formula & space group & system & method & remark & substitution energy [eV] \\
\hline
Ti5RhPd4 & P4/mmm & V substituting for Ti (site 1 of 3), 1 in 20 & MACE-MPA-0 (machine-learned potential) & - & 0.75 \\
orthorhombic Cu$_{3}$AsS$_{4}$ & Pmn2$_{1}$ & sulfur-site bromine (Br$_\text{S}$) (site 2 of 3), on 1 of 16 sublattice sites & PBEsol+D3 & doubtful: it includes the strain energy of another functional's geometry & 0.10 \\
orthorhombic Mg$_{3}$HgS$_{4}$ & Pmn2$_{1}$ & magnesium-site gallium (Ga$_\text{Mg}$) (site 2 of 2), on 1 of 12 sublattice sites & HSE & doubtful: it includes the strain energy of another functional's geometry & 2.96 \\
monoclinic Li$_{8}$Pb$_{3}$ & C2/m & lead-site germanium (Ge$_\text{Pb}$) (14-fold site), on 1 of 9 sublattice sites & r²SCAN & - & 0.20 \\
BaCu2O2 & I41/amd & Zr substituting for Cu, 1 in 12 & MS0 & doubtful: it includes the strain energy of another functional's geometry & -0.07 \\
Cu7Al & Fm-3m & Pb substituting for Al, 1 in 4 & DFT-LDA & - & 2.22 \\
YCu4 & Fmmm & Sc substituting for Y, 1 in 6 & HSE & - & 0.23 \\
hexagonal NdPt$_{5}$ & P6/mmm & neodymium-site yttrium (Y$_\text{Nd}$), on 1 of 6 sublattice sites & r²SCAN & - & -0.11 \\
LaPdZn & P31m & Y substituting for La, 1 in 9 & BEEF-vdW & doubtful: it includes the strain energy of another functional's geometry & 0.00 \\
tetragonal La$_{2}$Ru$_{2}$GeSi & P4mm & silicon-site lead (Pb$_\text{Si}$), on 1 of 4 sublattice sites & r²SCAN+SOC & - & 1.51 \\
tetragonal Ti$_{2}$Pd$_{9}$Al & P4/mmm & aluminum-site zinc (Zn$_\text{Al}$), on 1 of 4 sublattice sites & r²SCAN+SOC & doubtful: it includes the strain energy of another functional's geometry & 1.05 \\
In8N3As5 & I-4m2 & Si substituting for As (site 1 of 2), 1 in 10 & GGA-PBEsol & - & 1.21 \\
β-In$_{2}$S$_{3}$ & - & sulfur-site selenium (Se$_\text{S}$) (site 1 of 3), on 1 of 24 sublattice sites & HSE & doubtful: it includes the strain energy of another functional's geometry & 0.22 \\
hexagonal WN & P6$_{3}$mc & tungsten-site vanadium (site 2 of 2), on 1 of 16 sublattice sites & r²SCAN & - & -2.09 \\
full-Heusler MnCo2Ge & - & Y substituting for Mn, 1 in 8 & GGA-PBEsol & doubtful: two programs disagree under PBEsol & 0.68 \\
rhombohedral HgIn$_{4}$P$_{4}$S & R3m & sulfur-site selenium (Se$_\text{S}$), on 1 of 4 sublattice sites & r²SCAN & - & 0.06 \\